compound; case; method; remark; result
oxygen interstitial near the heterointerface of an amorphous Al2O3 film on amorphous InGaZn4O7; 7.0 Å into the amorphous InGaZn4O7 from interface 2, bonded to 1 In + 3 Zn at charge +2, bonded to 1 Ga + 2 In + 1 Zn at charge -2, Fermi level at the VBM of amorphous InGaZn4O7, against O2 molecules; HISS; "one site in one model; the defect moves or rebonds away from this site; not converged with the cell's size; not checked against measurements"; E_f (q = -2) 4.59 eV
Cu2O(100) with 5.6 bridging OH per nm² (a model of copper's native oxide); "tricarbonyl(trimethylenemethane)ruthenium adsorbed on a full inhibitor layer of butanethiol (bound by BuSH + OH* → C4H9S* + H2O; 5.6 per nm²), less one molecule per cell,, 1.43 nm² cell"; r2SCAN+rVV10; not checked against measurements; molecular E_ads, negative for exothermic adsorption -0.54 eV